Simulation summary

rev-vdW-DF2 predicts that Sc in place of one Al atom 5.7 Å below the Al-terminated NiAl(100) surface (remark: this method missed its lab check on pure metals; the clean slab may be magnetic) has a substitution energy of Sc for Al relative to bulk Sc and bulk Al of 0.51 eV.
ωB97M-V/SMD//B3LYP-D4 gives HF-mediated Ge–O bond scission in the GeO₂ model cluster Ge(OH)₃-OGe(OH)₃ in water (1 extra explicit H2O, 1 M etchant, associative mechanism) (remark: this method missed its lab check) an electronic energy of the third intermediate (an adduct) with respect to the isolated reactants of -45.0 kJ/mol, an electronic energy of the fourth transition state (Ge–O bond breaking) with respect to the isolated reactants of -38.8 kJ/mol and an electronic energy of the post-reaction complex with respect to the separated reactants of -60.0 kJ/mol.
rev-vdW-DF2 gives the reaction Ni(Me-amd)2* → Ni(CH3NC(CH3)NCH2)(Me-amd)* + H* on Al-terminated Ni2Al3(10-11) (Me-amd: N,N'-dimethylacetamidinate) (remark: this method puts whole depositions too far uphill) an energy of reaction with all species adsorbed separately of -0.66 eV.
r2SCAN predicts that a Zn atom (bonded to 4 O; 2.37 Å from the defect) at interstitial H (charge +1; as a hydroxyl; nearest metals Zn at 2.4 Å, Zn at 2.4 Å, Zn at 2.5 Å, Zn at 2.6 Å and Zn at 2.7 Å) in amorphous In-Zn oxide (In:Zn = 1:5) (remark: such values missed their lab check; a learned potential made the glass; includes a lasting rearrangement of the glass) has a ⁶⁷Zn quadrupolar coupling constant C_Q of -14.4 MHz and a η_Q of 0.67.
HSE06 predicts that an O vacancy near the interface of orthorhombic HfO₂(100) on amorphous SiO₂ (orthorhombic HfO₂, 5.8 Å from interface 1, Hf CN = 3) (remark: one site in one model) has a net spin moment, q = -1 of 1 μ_B, a d(Hf–Hf), shortest across the vacancy in the -1 charge state of 3.37 Å and a maximum Hirshfeld spin moment on a single atom (Hf), charge state -1 of 0.25 μ_B.
PBEsol ΔSCF on r2SCAN+rVV10 geometries gives an As atom (bonded to 3 H, and to Hf of the surface) of intact adsorbed AsH3 on amorphous HfO2 with 6.7 F per nm² (coverage 0.84 per nm²) (remark: not checked against measurements; one small patch, and a learned potential made the glass; the surface is metastable, as it has a lower form; a bond of the surface opens) an As 3d5/2 core-level shift with respect to As bound to 3 H atoms in gaseous AsH₃ of 0.04 eV.
PBEsol on r2SCAN geometries predicts that the recoil ejection of F from the surface of H-terminated Si(110) (one H per surface Si) after addition of 1.6 HF per nm² (T = 0 K, cell area A = 1.25 nm², outward recoil ⊥ surface, outermost F bound to 1 surface Si) (remark: the same calculation in r2SCAN missed its lab check on differences between elements' cohesive energies) has a rigid dissociation energy for loss of neutral F (no atoms relaxed) of 6.90 eV.
rev-vdW-DF2 predicts that adsorbed CH₂OH on chd-precovered (1.9 nm⁻²) Ru(0001) (1.59 nm² cell, chd: 1,3-cyclohexadiene) has a shortest C–Ru bond length between adsorbate and surface of 2.14 Å, a shortest H–Ru bond length between adsorbate and surface of 2.00 Å, a shortest O–Ru bond length between adsorbate and surface of 2.31 Å, a longest intra-adsorbate C-H bond length of 1.15 Å, a carbon–oxygen bond length in the adsorbate of 1.48 Å and an oxygen–hydrogen bond length in the adsorbate of 0.99 Å.
r2SCAN ΔSCF on r2SCAN+rVV10 geometries predicts that a C atom (bonded to 3 F and C; C-F 1.33 to 1.35 Å, C-C 1.55 Å) of intact adsorbed hexafluoroacetylacetone (enol) on adsorbate-free β-Ga₂O₃(010) (adsorbate coverage of 0.73 per nm²) (remark: its lab check passed, but had no case like this; the surface is metastable, as it has a lower form; at best metastable, as a reacted form is lower; a bond of the surface opens) has a BE(C 1s) relative to E_vac of the surface prior to adsorption (single-line experimental calibration) of 297.79 eV.
RPBE predicts that W substituting for Al at the Σ9 (221)[1-10] symmetric tilt grain boundary in CsCl-type RuAl (one solute atom per 0.80 nm²) (remark: not checked against measurements; the fracture surfaces are metastable) has a Rice-Wang change in work of separation per solute atom, solute at its most stable site on either fracture surface (negative if embrittling) of -0.23 eV.
r2SCAN gives an In atom (bonded to 5 O; 3.64 Å from the defect) at an O vacancy holding one H (charge -1; as H on metal; the missing O was bonded to 1 In and 3 Zn; nearest metals In at 1.7 Å, Zn at 1.9 Å, Zn at 2.0 Å, Zn at 2.2 Å and Zn at 3.1 Å) in a-In-Zn-O (cation ratio In:Zn = 1:3) (remark: not checked against measurements; a learned potential made the glass; it may ionize in a larger cell; metals trap two of the electrons, and in HSE06 such forms are almost never as stable as charge +1; without the cell's charged background, about 0.2 eV higher per unit of positive charge; with the core hole its sign may differ) an initial-state In 1s core-level binding energy shift relative to the In average in the defect-free film of 0.14 eV and a ΔE_B(In 1s, initial state) with respect to the same site in the defect-free cell of 0.02 eV.
rev-vdW-DF2 gives a 4-atom Rh cluster on α-cristobalite SiO2(101) with 4.9 NH2 per nm² (unreacted with the surface) (remark: the same calculation in r2SCAN+rVV10 missed its lab check; may include a change of the surface itself; rests on an intact structure that is metastable against reacting with the surface; the surface is metastable, as it has a lower form; the flat form isn't level) a flat-lying to heaped or upright conversion energy of -0.59 eV.
PBEsol on r2SCAN geometries predicts that Nb at an interstitial site in ZrB₂ (P6/mmm) (remark: not checked against measurements; may not be converged with the cell's size; it pushes an atom of B off its site) has a solution energy of Nb relative to bulk Nb of 13.36 eV.
optB86b-vdW on r2SCAN geometries predicts that yttrium impurity atoms dissolved in Re (P6₃/mmc) (remark: the same calculation in r2SCAN missed its lab check on differences between solutes; may not be converged with the cell's size; this route is in doubt) has an equilibrium activation energy for diffusion by the vacancy mechanism, relative to its most stable site of 4.14 eV.
RPBE predicts that migration of zinc in the plane of the coincidence interface between Rh(111) and the Ti-terminated (111) face of TiN (16:13 lattice match, 13.9° rotation, strains of -0.4% and -0.4% in TiN) (remark: the same calculation in r2SCAN missed its lab check; an idealized interface; metastable, as the host can rebuild around the defect) has an E_m(Zn_Rh–V_Rh) along [-101] of 1.65 eV and an E_m(Zn_Rh–V_Rh) along [1-21] of 1.65 eV.
r2SCAN gives a C-for-B substitution neighboring a N vacancy in hexagonal BN (at the measured lattice, charge 0, Cs symmetry, atom: the defect's C, with 2 N as neighbours) a N–C–N bond angle of 115 deg.
HISS gives an Y-for-Ge substitution in α-quartz GeO₂ (P3₁21) (total spin moment of 2 μB in the +1 charge state and 1 μB in the 0 charge state) (remark: it has rearranged away from the named sites; the same atoms are lower as another defect; the spin is unsure; this method missed its lab check) a (+/0) charge transition level above the VBM of 1.87 eV and a donor ionization energy (+/0) of 5.05 eV.
ωB97M-V/SMD//B3LYP-D4 predicts that the aqueous cleavage of the Ge-Ge bond of Ge(GeH3)(OH)F-GeH3 (a cluster model of germanium) by HF (3 further explicit waters, etchant at 1 mol/L, associative path) (remark: this method missed its lab check) has an electronic energy of the entrance-channel complex relative to the separated-reactant asymptote of -36.0 kJ/mol, an E_elec rel. to isolated reactants (TS1, Ge-F formation/H transfer) of -22.3 kJ/mol, an electronic energy of INT1 (adduct) relative to the isolated reactants of -23.7 kJ/mol, a TS2 electronic energy referenced to the free reactants (Ge-Ge bond-breaking step) of 84.4 kJ/mol, an electronic energy of IM2 (bond cleaved, new group attached to the centre) with respect to the isolated reactants of 77.5 kJ/mol and an electronic energy of the hydrogen-transfer transition state (TS3) referenced to the infinitely separated reactants of 80.2 kJ/mol.
r2SCAN molecular dynamics gives the recoil ejection of Br from the surface of initially bare amorphous InGaZnO4, then modified (added HBr: 1.7 per nm²) (kick along the outward normal to the Br atom, which has 1 Br-Ga bond to the surface and lies 0.52 Å below the highest atom, 1.16 nm² cell at 0 K, one trajectory after a recoil of 4.917 eV) (remark: a learned potential made the glass) a net upward shift of the bromine atom 176.8 fs into the trajectory of 3.50 Å.
r2SCAN predicts that Sb_As substitutional defect in the As core of a pure-edge Lomer dislocation in GaAs (F-43m) (Burgers vector 1/2⟨110⟩, line along ⟨110⟩, glide plane (001), core structure: 5/7 ring, one defect per 16.0 Å of line) (remark: the crystal between the cell's cores is strongly sheared) has a d_NN(Sb) at the dislocation core, q = 0 of 2.63 Å, a Löwdin charge on Sb at the dislocation core in charge state 0 of 0.22 e, a distance from the dislocation core center to the most stable site, q = 0 of 4.8 Å and an excess Voronoi volume of its most stable site in the clean dislocation core, for charge state 0 of 9.0 %.
LDA on r2SCAN+rVV10 geometries predicts that a free-standing (010) slab of polar orthorhombic (Pca21) ZrO₂ with 6 cation layers (top and bottom surfaces each with 4 adsorbed H₂O per 27 Å² cell, polar direction c) (remark: the same calculation in r2SCAN+rVV10 missed its lab check; the bare film is only metastable) has a ΔE per adsorbed H₂O with respect to the clean film (negative when adsorption is favored) of -1.557 eV.
optB88-vdW on rev-vdW-DF2 geometries predicts that an ordered monolayer of the carboxylic acid C12H24O3 (R-COOH → RCOO* + ½ H2, R = 11-hydroxyundecyl) on clean Ir(111) (remark: this kind of calculation missed its lab check) has a coverage Γ of lowest E per molecule (tested at 3.93, 4.49 and 5.24) of 4.49 molecules/nm².
ωB97M-V/SMD//B3LYP-D4 with no outer waters gives the aqueous conversion of [Ce(H3SiO4)(OH)(H2O)6]²⁺ (square antiprismatic, singlet, ligand bound by 1 O, protonated at O ×3) to [Ce(H3SiO4)(OH)(H2O)4]²⁺ (octahedral, singlet, ligand bound by 1 O, protonated at O ×3) (balanced by liquid water; ligand, in any protonation state: silicate) (remark: not checked against measurements) a ΔG° at 25 °C of 11.1 kJ/mol.
TASK gives missing O atom with H added, near the boundary of amorphous HfO₂ on amorphous Al₂O₃ (at a depth of 1.9 Å in amorphous HfO₂ from interface 1) (remark: one site in one model; a metastable level in HSE06; the passivant doesn't stay bonded at the defect; a nearby site is lower; a lower state of another sort isn't counted; includes a wider rearrangement of the stack; its depth differs with its charge; the same calculation in HSE06 missed its lab check) a +3/+2 trap level above the valence band edge of amorphous HfO₂ of 4.42 eV.